First-principles data

## diamond cubic Si (Fd-3m), interstitial Zr, charge +1, spin 3/2, about Td symmetry, nucleus: Si with 4 Si at 2.32 to 2.35 Å, 4.84 Å from the atom with the most spin, mean of 4 alike
HSE06 results
remark: the isotropic part lacks core polarization
isotropic HFCC of ²⁹Si: -9.09 MHz
anisotropic part b of the silicon-29 hyperfine interaction (where A∥ = a + 2b): -0.39 MHz

## gas-phase dissociative ionization e⁻ + MoO(NMe2) → Mo(NMe2)⁺ + O + 2 e⁻
B2GP-PLYP-D3(BJ)//ωB97X-D3(BJ) results
remark: not checked against measurements
0 K thermochemical limit for the reaction: 13.04 eV